Simulation summary

## V9Cr3Cu3Ga4SiC4 (R3)
DFT-r2SCAN results
E$_f$: -0.34 eV per atom

## TiNi2Si2Bi (P63/mmc)
DFT-r2SCAN results
E$_f$: -0.29 eV per atom

## Y$_3$AlN$_4$ (yttrium aluminum nitride) (Cmcm, #63)
DFT-r2SCAN results
E$_f$: -1.67 eV per atom

## Cu$_2$FeAlO$_5$ (copper iron aluminum oxide) (P$\bar{1}$, #2)
r2SCAN+U results
E$_f$: -1.71 eV per atom

## Zn$_2$TiMoN$_4$ (zinc titanium molybdenum nitride) (P6$_3$/mmc, #194)
DFT-r2SCAN results
E$_f$: -0.58 eV per atom

## InCuXeBr$_4$ (P3, #143)
r2SCAN+rVV10 results
E$_f$: -0.68 eV per atom

## Th$_9$La$_3$Sb$_{13}$Te$_3$ (R3, #146)
r2SCAN+rVV10 results
E$_f$: -1.26 eV per atom

## intermetallic Sr$_2$HfZn (P4/mmm, #123)
DFT-r2SCAN results
E$_f$: 0.12 eV per atom

## LuVBi2 (P3m1)
r2SCAN+rVV10 results
E$_f$: -0.44 eV per atom

## Y$_2$SbO$_5$ (P2$_1$/m, #11)
r2SCAN+rVV10 results
E$_f$: -3.11 eV per atom

## Mg$_4$Co$_8$Si$_{16}$O$_{40}$CNF$_9$ (P1, #1)
r2SCAN+U+rVV10 results
E$_f$: -2.73 eV per atom

## Y$_2$TaPdS$_6$ (yttrium tantalum palladium sulfide) (P2$_1$/c, #14)
r2SCAN+rVV10 results
E$_f$: -1.57 eV per atom

## Cu$_3$Ga$_2$P$_4$ (copper gallium phosphide) (P$\bar{4}$2m, #111)
r2SCAN+rVV10 results
E$_f$: -0.10 eV per atom

## NiIn$_2$O$_5$ (nickel indium oxide) (C2/m, #12)
r2SCAN+U results
E$_f$: -1.46 eV per atom

## BaLaCoRuO6 (P-1)
r2SCAN+U results
E$_f$: -2.36 eV per atom

## Na$_2$CdTe$_2$ (sodium cadmium telluride) (Ibam, #72)
r2SCAN+rVV10 results
E$_f$: -0.86 eV per atom

## CoSnNbO6 (P42nm)
r2SCAN+U+rVV10 results
E$_f$: -2.08 eV per atom

## YCu$_3$O$_3$ (yttrium copper oxide) (P2/c, #13)
DFT-r2SCAN results
E$_f$: -1.66 eV per atom

## Pb$_2$F$_3$ (lead fluoride) (P$\bar{3}$, #147)
r2SCAN+rVV10 results
E$_f$: -2.29 eV per atom

## CaCu$_2$O$_3$ (calcium copper oxide) (Cmmm, #65)
r2SCAN+U+rVV10 results
E$_f$: -1.62 eV per atom

## Ag$_4$K$_2$Te$_2$Se (C2/m, #12)
r2SCAN+rVV10 results
E$_f$: -0.56 eV per atom

## AlSrO$_2$F (P1, #1)
DFT-r2SCAN results
E$_f$: -3.54 eV per atom

## Ba$_5$C$_2$F$_2$ (C2/m, #12)
DFT-r2SCAN results
E$_f$: -1.01 eV per atom

## Ag4ZnS3 (Pca21)
r2SCAN+rVV10 results
E$_f$: -0.31 eV per atom